| Crystal | Space group | Theory | Result |
|---|---|---|---|
| WRh | Pmma | r2SCAN meta-GGA | bulk modulus 313 GPa |
| NiBSb2 | Cmmm | r2SCAN+rVV10 | volume 18 Å³ per atom |
| Mn2Fe5GaN8 | I4/mmm | r2SCAN meta-GGA | volume 9 Å³ per atom |
| Pt2In2Te5 | P63/mmc | r2SCAN+rVV10 | density 8.81 g/cm³; energy above competing phases 47 meV/atom; cohesive energy 3.75 eV/atom; states at Fermi level 0.34 per eV per atom |
| Au4PCl | C2/m | r2SCAN+rVV10 | volume 22 Å³ per atom |
| LuTaOs4Sn2 (100) | P4/mmm | r2SCAN meta-GGA | surface energy 2.1 J/m² |
| Fe4Co8Al3P | Pm-3m | r2SCAN meta-GGA | largest atomic moment 3.06 μB; magnetisation 1.43 T; size of the spin polarisation at Fermi level 100 %; lead of parallel spins over the best other order 132 meV per magnetic atom |
| Zr3Ir4Zn | Im-3m | r2SCAN meta-GGA | energy of formation -0.7 eV per atom |